amorphous SiCN:H dielectric whose H atomic fraction is 39% (represented by Si36N22C28H54), reaction Si-C + NH3 → Si-NH2 + H-C of one molecule with one Si-C bond, at one 1.89 Å bond picked for a low product, with the attacked Si bonded to 1 H, 1 N and 2 C, and the leaving C to 1 H and 3 Si at angles of 90°, 110° and 146° to the bond, in the product | r2SCAN+rVV10 (remark: the glass is a bond-switching model) | d(Si–C) between the attacked and leaving atoms 3.73 Å | distance from the molecule-derived N to the attacked Si site 1.73 Å | internuclear distance r from the transferred H to the N of the attacking molecule 3.53 Å | d(C_leaving–H_transferred) 1.10 Å